Calculated properties

With MVS, we obtain for a (0001) thin film of Sn$_3$Cu$_2$ (around 13 angstroms thick, outermost tin swapped out for antimony) a DOS near E$_F$ (about ±0.2 eV) of 0.347 states/eV per atom.
Calculations on monoclinic In$_2$Pd$_2$ZnAu in Cm with r2SCAN yield a V/N of 17.2 Å³ per atom.
Calculations on a neutral Se-on-Sn antisite in LaSnSe in P4/nmm (24-atom cell, from the pure elements) with PET-MAD-S 1.6 (machine-learned potential) yield a defect formation energy of -1.31 eV.
With PBEsol, we obtain for a tetragonal Pt$_5$Fe$_4$Nb(110) slab in P4/mmm (7.7-Å-thick slab) a DOS near E$_F$ (about ±0.2 eV) of 1.085 states/eV per atom, a spin polarization near the Fermi level of -34.29 % and a maximum atom-resolved spin moment of 3.141 μB.